Calculated properties

According to DFT (r2SCAN), the hafnium titanium carbide HfTi3C4 (Pm-3m) has a density of states within about 0.4 eV of the Fermi level of 0.138 states/eV per atom. According to DFT (PBE), Al3BN4 (Cm) has an electron effective mass of 0.43 m_e.